{"formula": "second transition state in the aqueous oxidation of the Si-H bond of Si-H on the dimer of a nine-atom cage cut from Si(100) and capped with H (a cluster model of silicon) by H2O2 with F⁻", "case": "3 further explicit waters, etchant at 1 mol/L, its parts already together, multistep oxidation; at this point: H-O forms, Si-H breaks, O-O breaks and H transfer", "xc": "B3LYP-D4/C-PCM", "distance between the central Si and the leaving H [Å]": 1.564, "imaginary frequency magnitude [1/cm]": 686}